DFT results

Calculations on orthorhombic Na2SnZn (space group Cmcm, orthorhombic) with DFT-r2SCAN yield an E_form of -0.2 eV atom⁻¹.

With r2SCAN+rVV10, we obtain for AgSc2O2(PO4) (space group Pna21) an E_form of -2.9 eV atom⁻¹.

With DFT-r2SCAN, we obtain for tetragonal H30Li6Mn5Ta4 (space group I-4, tetragonal) an E_form of -0.2 eV atom⁻¹.

Calculations on hexagonal Cu2GeO5Pd (space group P63/mmc, hexagonal) with DFT-r2SCAN yield an E_form of -0.8 eV atom⁻¹.